Simulation summary

Formula	Symmetry	Functional	Remark	ΔE_mix vs. R-3m Pt3Pd2 and R-3m Pt3Li2 [meV atom⁻¹]
Pt3LiPd	P2/m	DFT-LDA	doubtful: it includes the strain energy of another functional's geometry	-65.05